Crystal & Space group & Method & Result \\
\hline
Pd5Pt6Bi intermetallic & Immm, no. 71 & r2SCAN & reflectivity for light of wavelength 450 nm 62 %; reflectivity for light of wavelength 550 nm 68 %; reflectivity for light of wavelength 633 nm 70 %; reflectivity for light of wavelength 650 nm 70 % \\
sodium tin vanadium bromide (NaSn2VBr8) & P2/m, no. 10 & HSE06 & theoretical band gap 1.65 eV \\
BaMg2Ag & R3m & r2SCAN & shortest Mg–Ag bond length 2.85 Å; nearest-neighbour Mg–Mg distance 2.99 Å; shortest Ba–Ag bond length 3.38 Å \\
AgCu2TeSe & P2_1/m, no. 11 & r2SCAN & imaginary part of the interband dielectric function at 0.5 eV 28; imaginary part of the interband dielectric function at 0.75 eV 13; imaginary part of the interband dielectric function at 1 eV 6.0; imaginary part of the interband dielectric function at 1.25 eV 4.9; imaginary part of the interband dielectric function at 1.5 eV 4.6; imaginary part of the interband dielectric function at 2 eV 1.0 \\